PbMoO5 [Amm2, No. 38] was studied in PET-OMAD-S (machine-learned potential), where its lowest optical phonon at the zone centre (negative if imaginary) equals -281.3 cm⁻¹.
Pt3PdGeSi3 [Pm, No. 6] (under uniaxial strain of -3.6% in the [010] direction) was studied in PBE, where its density of states within about 0.2 eV of the Fermi level equals 0.253 states/eV per atom.
NbSnS2Se2 [Cm, No. 8] was studied in LDA, where its density of states within about 0.2 eV of the Fermi level equals 0.361 states/eV per atom.
Within HSE06@PBE, ordered Mg0.5Zn0.5S [P3m1, No. 156] is found to have a calculated band gap of 3.47 eV.
La2VMoN4 [P-6m2, No. 187] was studied in rSCAN, where its volume equals 12.4 Å³ per atom.
Within r2SCAN, Ag2CuSn [P3m1, No. 156] (at 2.5 gigapascals) (remark: doubtful) is found to have a mean Fermi velocity of 9.590 10⁵ m/s.
Within PBEsol, SnSiGe2 [P3m1] (-1.5% biaxial strain in the (0001) plane) is found to have a strain normal to the (0001) plane of 0.768 %.
CuNiSeTe [R3m, No. 160] was studied in PBEsol, where its lattice constant a equals 3.650 Å, its lattice constant c equals 17.76 Å, its density equals 7.994 g/cm³, its mean distance to the nearest neighbour equals 2.511 Å, its shortest distance from Se to its first shell of neighbours equals 2.462 Å and its longest distance from Se to its first shell of neighbours equals 2.540 Å.
MgSc2O4 [I4/mmm, No. 139] was studied in LAK, where its electron effective mass equals 0.84 electron masses.
Within PBE, Mo6IrAu [Pm-3] is found to have a volume of 15.8 Å³ per atom.
ordered Ge0.25Si0.75O2 [Cmmm, No. 65] (biaxially strained by +1.6% in the (001) plane, cell otherwise fixed) was studied in PBEsol, where its electron effective mass equals 0.40 electron masses.
VTi3Si4 [Pmmm] (+0.5% biaxial strain in the (001) plane) was studied in PBEsol, where its volume equals 13.8 Å³ per atom.